Simulation summary

crystal; case; functional; shortest Al-Ru distance from the solute [Å]; Bader charge of the Al solute [e]; Voronoi volume of the Al solute [Å³]
Al-doped (10-11)[1-210] symmetric tilt GB in hcp Ru; energetically preferred site, 0.66 nm² of boundary area per solute atom; r2SCAN; 2.55; 2.08; 13.2